Calculated properties

We ran PBEsol on HSE06 geometries on interstitial H (charge +1; 5.4 Å into the GaN from the interface at the N face (000-1) of GaN; nearest its centre are H at 0.0 Å, N at 1.0 Å and Ga at 1.9 Å) in a stack of Al2SiO5 on GaN(0001) (remark: atoms' shifts narrowly missed their lab check; one small model of the interface) and found that its initial-state N 1s binding-energy shift caused by the defect (mean over 2 atoms 2.8 Å from the defect's centre) is 0.58 eV, its initial-state N 1s binding-energy shift caused by the defect (mean over 2 atoms 3.1 Å from the defect's centre) is 0.34 eV, its initial-state Ga 2p binding-energy shift caused by the defect (one atom 3.2 Å from the defect's centre) is 0.38 eV, its initial-state N 1s binding-energy shift caused by the defect (one atom 3.2 Å from the defect's centre) is 0.33 eV, its initial-state Ga 2p binding-energy shift caused by the defect (one atom 3.3 Å from the defect's centre) is 0.37 eV and its initial-state N 1s binding-energy shift caused by the defect (one atom 3.3 Å from the defect's centre) is 0.32 eV. When an N vacancy (charge +1; 4.2 Å into the amorphous Si3N4 from the interface; nearest its centre are Si at 1.3 Å, Si at 1.7 Å and N at 2.4 Å) in a stack of Si₃N₄/Si(111) interface is calculated with PBEsol on HSE06 geometries (remark: atoms' shifts narrowly missed their lab check; one small model of the interface; atoms move off their sites), the initial-state N 1s binding-energy shift caused by the defect (one atom 3.3 Å from the defect's centre, the higher in value of 2 sorts there) is 0.85 eV, the initial-state N 1s binding-energy shift caused by the defect (one atom 3.4 Å from the defect's centre) is -0.01 eV, the initial-state Si 2p binding-energy shift caused by the defect (one atom 3.4 Å from the defect's centre) is 1.24 eV and the initial-state N 1s binding-energy shift caused by the defect (one atom 3.5 Å from the defect's centre) is 0.60 eV.